Rh2Ni2MgIn3 in Fmmm; DFT (PBEsol); electronic DOS in a window of about ±0.4 eV centered on the Fermi energy: 0.532 states/eV per atom; Γ-point frequency of the computational cell's topmost phonon branch: 298.0 cm^-1; ΔE<sub>mix</sub> vs. P4/mmm RhNiMg<sub>2</sub> and P4/mmm RhNiIn<sub>2</sub>: -50.57 meV atom⁻¹